{"formula": "CdS", "sg": "F-43m, No. 216", "case": "decohesion between adjacent (111) planes, cleaved between atomic layers 2.54 Å apart, one surface Cd-terminated and the other S-terminated", "xc": "PBEsol on rescaled r2SCAN geometries", "remark": "not checked against measurements", "peak traction (in rigid separation, estimated at r2SCAN's peak opening) [GPa]": 12.4}
{"formula": "BaTiO3", "sg": "P4mm, No. 99", "case": "decohesion between adjacent (101) planes, tetragonal perovskite, both surfaces O-terminated, interplanar spacing 0.05 Å at the cut", "xc": "PBEsol on rescaled r2SCAN geometries", "remark": "not checked against measurements; in r2SCAN the structure is unstable, or nearly so, even before it's strained", "peak traction (in rigid separation, estimated at r2SCAN's peak opening) [GPa]": 23.1}
{"formula": "MgAl2O4", "sg": "Fd-3m, No. 227", "case": "decohesion between adjacent (111) planes, spinel structure, cut between atomic planes 0.58 Å apart, Mg outermost on one side and Al on the other", "xc": "PBEsol on rescaled r2SCAN geometries", "remark": "not checked against measurements", "peak traction (in rigid separation, estimated at r2SCAN's peak opening) [GPa]": 45.8}